[HSE06 ΔSCF on r2SCAN+rVV10 geometries] HfO2(-111) (monoclinic, fluorinated, F coverage 18.3 nm⁻²), surface F atom (bonded to Hf, and to Hf of the adsorbate; 0.4 Å above the adsorbate-free surface's top heavy atom) beside intact adsorbed Hf(NEtMe)4, at a coverage of 0.76/nm² (remark: its lab check passed, but had no case like this; the surface is metastable, as it has a lower form; a bond of the surface opens): core-level F 1s binding energy (from the vacuum level of the adsorbate-free surface, calibrated to one measured line) = 692.02 eV